Computed values

With GAM, we obtain for a sheet of Ge3S2I2 (C2/m) (2 layers) (remark: doubtful: the result may have an error that comes from the set-up or the analysis) an effective mass of electrons of 0.21 m₀.

With r²SCAN, we obtain for an In(Sb) center in anti-Th3P4-type Y₄Sb₃ (substitution level 1/12) a substitution energy E_sub of 1.4 eV.

Calculations on NiAs-type IrSb with r²SCAN yield an a of 4.028 angstrom, a unit-cell parameter c of 5.559 angstrom, a density ρ of 13.35 g/cm³, a mean nearest-neighbor separation of 2.709 angstrom and a shortest nearest-neighbor distance of 2.709 angstrom. Experiment gives it a = 3.98 Å (NiAs type).

With r²SCAN, we obtain for ThIrAl (P31m, no. 157) an a of 7.186 angstrom and a unit-cell parameter c of 4.157 angstrom.

Calculations on Sr₂Ag₂NiO₂Se₂ (100) (I4/mmm, no. 139) (film 4.0 angstroms in thickness) with PBEsol+SOC yield a density of states within about 0.2 eV of the Fermi energy of 0.391 states/eV per atom, a maximum local spin moment of 1.182 μB and a maximum magnitude of the site-projected orbital moment of 0.132 μB.

With TM, we obtain for an Au(Pd) center (13-fold site) in Zr₃Pd₂Zn (P4mm, no. 99) (substitution level 1/8) (remark: doubtful: it includes the strain energy of another functional's geometry) a substitution energy E_sub of 0.3 eV.

Calculations on Ta₂NbRu (110) (Fm-3m, no. 225) (film 13.5 angstroms in thickness) with GGA-PBEsol yield a density of states within about 0.2 eV of the Fermi energy of 0.788 states/eV per atom.

Calculations on orthorhombic perovskite yttrium scandate with HSE yield an atomic volume of 12 A^3/atom.